According to RPBE//r2SCAN+rVV10, the etch step (*O)2SiF2 + FNO(g) → (*O)SiF3 + *ONO (FNO breaking the Si-O back bond; once the site has reacted with 1 HF) on amorphous SiO2 with 4.1 F per nm² (at the Si that starts bonded to F at 1.56, F at 1.57, O at 1.60 and O at 1.60 Å, whose 1.60 Å bond breaks, 1.45 nm² cell) (remark: r2SCAN+rVV10 missed its lab check on barriers; a lower path may exist; one patch of a glass that a learned potential made; one site of one small amorphous model; the surface is metastable, as it has a lower form) has an energy barrier from the adsorbed reactants to the transition state of 0.61 eV, a transition-state energy relative to the separated reactants of 0.81 eV, a reverse barrier of 0.15 eV and an overall reaction barrier, taken as the greatest climb from any state to one after it of 0.81 eV.